{"compound": "C5H7N11O6", "space_group": "P-1", "system": "at a pressure of 2 GPa", "method": "rVV10", "calculated energy gap [eV]": 1.5}
{"compound": "TaNb2Mo8", "space_group": "C2/m", "method": "HISS+SOC", "calculated energy gap [eV]": 0.0}
{"compound": "hexagonal GaInO3", "space_group": "P63/mmc", "system": "sheared by +3.38% between the [11-20] and [0001] axes", "method": "DFT-LDA", "calculated energy gap [eV]": 1.5, "observed": "unstrained GaInO3 (β-Ga2O3 type, C2/m): band gap = 3.3 eV (approximate)"}
{"compound": "CoGeSc2Sn", "space_group": "C2/m", "method": "HSE", "calculated energy gap [eV]": 0.0}
{"compound": "Ag3CuTi4Zr4", "space_group": "I4mm", "method": "HSE", "calculated energy gap [eV]": 0.0}
{"compound": "Mn2PdTa3", "space_group": "P4/mmm", "method": "WC", "calculated energy gap [eV]": 0.0}
{"compound": "Hf2Se3Te3Zr", "space_group": "P3m1", "method": "HSE03", "calculated energy gap [eV]": 0.0}
{"compound": "CoIr5", "space_group": "Cmmm", "method": "LDA (VWN)", "calculated energy gap [eV]": 0.0}
{"compound": "InNaTe", "space_group": "Cmcm", "method": "optB88-vdW", "calculated energy gap [eV]": 0.0}
{"compound": "C2FeY", "space_group": "P4/nmm", "system": "at the lattice parameters of LuFeC2", "method": "HSE", "calculated energy gap [eV]": 0.0}
{"compound": "IrRu7", "space_group": "Fm-3m", "system": "+2.25% shear strain between [110] and [001]", "method": "LAK", "calculated energy gap [eV]": 0.0}
{"compound": "Mo2S5Se3Ta2", "space_group": "P3m1", "system": "at a pressure of 3 GPa", "method": "SG4", "calculated energy gap [eV]": 0.0}
{"compound": "BeCd5S5Se", "space_group": "Cm", "method": "GLLB-SC", "calculated energy gap [eV]": 2.4}
{"compound": "GeNO2Sc", "space_group": "Imma", "method": "HSE", "calculated energy gap [eV]": 2.5}
{"compound": "PbSe2Sn", "space_group": "Amm2", "system": "uniaxial strain ε = -1% along [010]", "method": "HSE", "calculated energy gap [eV]": 0.7}
{"compound": "GePdPtSi", "space_group": "Pm", "system": "uniaxial strain ε = +1% along [001]", "method": "AM05", "calculated energy gap [eV]": 0.0}